orthorhombic SO2F2 (Fmm2, #42) was studied in r2SCAN+rVV10, where its bulk modulus equals 11 GPa.

Within r2SCAN meta-GGA, MnCuAl (Imma) is found to have a bulk modulus of 110 GPa.

orthorhombic Th2HfNbSb2 (Immm, #71) was studied in r2SCAN meta-GGA, where its bulk modulus equals 109 GPa.

cubic Fr4SnTe4 (P-43m, #215) was studied in r2SCAN+rVV10, where its bulk modulus equals 13 GPa.

Within r2SCAN meta-GGA, cubic Sc2HfSi3O11 (Pn-3, #201) is found to have a bulk modulus of 227 GPa.

rhombohedral Hf2Mn3Fe (R-3m, #166) was studied in r2SCAN meta-GGA, where its bulk modulus equals 106 GPa.

hexagonal MoRe2Os5C2 (P-6m2, #187) was studied in r2SCAN meta-GGA, where its bulk modulus equals 411 GPa.

Within r2SCAN meta-GGA, tetragonal AgBI4 (I-4, #82) is found to have a bulk modulus of 11 GPa.

TlFeO2 (P21) was studied in r2SCAN meta-GGA, where its bulk modulus equals 20 GPa.

Within r2SCAN meta-GGA, CuV2S4 (F-43m) is found to have a bulk modulus of 102 GPa.

orthorhombic CoNiIn3 (C222, #21) was studied in r2SCAN meta-GGA, where its bulk modulus equals 94 GPa.

orthorhombic CdSnGeSb2 (Imma, #74) was studied in r2SCAN+rVV10, where its bulk modulus equals 47 GPa.

RbCuMnSe2 (I-4m2) was studied in r2SCAN meta-GGA, where its bulk modulus equals 33 GPa.

Within r2SCAN meta-GGA, orthorhombic K2Ni2(PO4)3 (P212121, #19) is found to have a bulk modulus of 98 GPa.

HfMn2H2 (I-4) was studied in r2SCAN meta-GGA, where its bulk modulus equals 67 GPa.

tetragonal Pt2MnAl (I4/mmm, #139) was studied in r2SCAN meta-GGA, where its bulk modulus equals 197 GPa.